DFT results

Task: estimate the MACE-MPA-0 (machine-learned potential) result for a N substitutional on O (site 2 of 4) in RbEuS2O8 (space group C2/c) (1 in 32).
Answer: substitution energy E_sub 4.7 eV

Q: What does HSE06 give for an Al substitutional on Sn in Y6CoSn2 (space group P31m) (1 in 6)?
A: The mean density of states in a window of roughly ±0.4 eV centred on EF is 0.831 states/eV per atom.

Task: estimate the PET-OMat-S (machine-learned potential) result for the TiNb2Si6 (001) surface (space group C222) (13.1 Å film).
Answer: surface energy 1.9 J/m2

Q: What does PBEsol give for a neutral Au antisite on the Pt site (next to 8 Pd and 4 Pt) in Pt3Pd4Au (space group C2/m) (32-atom cell)?
A: The mean density of states in a window of roughly ±0.4 eV centred on EF is 1.458 states/eV per atom.

Task: estimate the TASK result for a Se substitutional on Cl in LiH3N3C3O3Cl (space group R3m) (1 in 4).
Answer: total spin magnetic moment of the cell 0.999 μB and maximum local spin moment 0.554 μB

Task: estimate the r2SCAN result for RbLi2F3 (space group Immm).
Answer: formation energy from the elements -3.1 eV atom⁻¹

Q: What does r2SCAN give for the (001) surface of RhNi3 (space group Pmmn) (8.8 Å film)?
A: The total magnetic moment per atom is 0.9 μ_B/atom.

Q: What does r2SCAN give for MoRh7 (space group Fm-3m)?
A: The mean density of states in a window of roughly ±0.4 eV centred on EF is 1.104 states/eV per atom.

Q: What does r2SCAN give for the RuBiAs (010) surface (space group P2_1/c) (9.7 Å film)?
A: The mean density of states in a window of roughly ±0.2 eV centred on EF is 0.419 states/eV per atom.

Q: What does PET-OMat-S (machine-learned potential) give for ScFeIrRh (space group F-43m) (remark: without LO-TO splitting)?
A: The highest-frequency Γ mode without LO–TO splitting is 257 cm-1.

Task: estimate the PBEsol result for Al3GaP2As2 (space group P-1).
Answer: volume per atom 22 Å³ per atom

Task: estimate the r2SCAN+D4 result for the Ag2Cu3 (10-11) surface (space group R-3m) (9.4 Å film).
Answer: surface energy 1.4 J/m2

Task: estimate the HSE06 result for In4HgTe3 (space group P2/c).
Answer: mean density of states in a window of roughly ±0.4 eV centred on EF 0.322 states/eV per atom

Q: What does r2SCAN give for the LaCu2GaSn (100) surface (space group P4/nmm) (4.4 Å film) (remark: doubtful: the cells may differ in a second way, such as a distortion that only some of them made, so their differences needn't come from the stated change)?
A: The surface energy is 1.2 J/m2.

Task: estimate the HSE06 result for Si substituting for Ga (site 2 of 3) in Ga7AlAs8 (space group Fmm2) (1 in 14) (remark: doubtful: it includes the strain energy of another functional's geometry).
Answer: substitution energy E_sub 2.0 eV

Task: estimate the r2SCAN+rVV10 result for the Cu5Al4 (110) surface (space group I4/mmm) (5.6 Å film) (remark: doubtful).
Answer: mean density of states in a window of roughly ±0.2 eV centred on EF 0.347 states/eV per atom